Simulation summary

compound; case; method; nearest Cu neighbour distance from the In solute [angstrom]; Bader partial charge of the In impurity atom [e]; Voronoi atomic volume of segregated In [Å3]
In at the Σ27 (115)[1-10] symmetric tilt grain boundary in fcc Cu; most stable site, one solute atom per 1.00 nm²; r2SCAN meta-GGA; 2.59; 0.43; 13.9